DFT results

NbCoAuZn in P4mm
functional: r²SCAN
EFG V$_{zz}$ (Co): 0.59 ×10²¹ V/m²

low quartz (silicon(IV) oxide), Al–C defect pair (Al$_\text{Si}$–C$_\text{O}$)
functional: HSE
remark: Al_Si–C_O(-3) is lower with its parts further apart; Al_Si–C_O(-3) may not be converged; shallow levels aren't counted
lowest charge at which the defect is stable: -3 e

HgBeSe2 in I-42d
functional: r²SCAN
hole effective mass including the polaron correction: 0.62 m0

PdCu$_2$Au$_2$Zn$_2$ in C2/m
functional: r²SCAN
EFG V$_{zz}$ (Au): 8.03 ×10²¹ V/m²
Au quadrupolar asymmetry parameter η$_Q$: 0.98
abs(C$_Q$) for Au: 106 MHz
position of the highest-frequency peak in the gold NQR spectrum: 61.0 MHz